First-principles data

Compound, Symmetry, Method, Remark, Formation energy [eV/atom], expt.
hexagonal YTiPt intermetallic, P-62m, rev-vdW-DF2, doubtful: it includes the strain energy of another functional's geometry, -0.8, -
hexagonal Mg3La intermetallic, P63/mmc, GGA-PBEsol, -, -0.1, Mg3La (Fm-3m): formation enthalpy -53.6 kJ/mol
tetragonal ScPd14Zn intermetallic, P4/mmm, GGA-PBEsol, -, -0.3, -
Ba5Nb4O15, P-3m1, AM05, doubtful: it includes the strain energy of another functional's geometry, -3.0, -
cubic Ca6VSO7, F-43m, GGA-PBEsol, -, -2.7, -
ScCuSe2, P3m1, MACE-MPA-0 (machine-learned potential), -, -1.1, -
orthorhombic CdHg4Se3Te2, Imm2, vdW-DF3-opt2, doubtful: it includes the strain energy of another functional's geometry, -0.2, -
orthorhombic magnesium nickel oxide (Mg2NiO4), Cmmm, TPSS, doubtful: it includes the strain energy of another functional's geometry, -2.0, -
tetragonal WPd8 intermetallic, I4/mmm, GGA-PBEsol, -, -0.1, -
monoclinic Sb2Te2Se3, C2/m, rev-vdW-DF2, -, 0.0, -
monoclinic YAu4 intermetallic, C2/m, r²SCAN, -, -0.6, -
Rb4ICl7, Amm2, MACE-MPA-0 (machine-learned potential), -, -1.4, -